Computed values

[PBEsol] Ca2PtPd intermetallic (Fm-3m, no. 225), (110) slab, 9.7 Å film: work function = 3.07 eV
[vdW-DF-cx] Ba5Ca intermetallic (P4/mmm, no. 123), (110) slab, 10.3 Å film: work function = 0.71 eV
[r²SCAN+SOC] Ga2In6As5Sb3 (Cm, no. 8), P incorporated on the Sb sublattice (site 2 of 3), 1 in 6 (remark: doubtful: it includes the strain energy of another functional's geometry): substitution energy = -0.03 eV
[PBEsol] K4Ru2OCl10 (I4/mmm), Te substituting for Cl (1-fold site), 1 in 20 (remark: doubtful: it relaxed to a cell whose proportions differ from the given one's by over 8%): substitution energy = 2.63 eV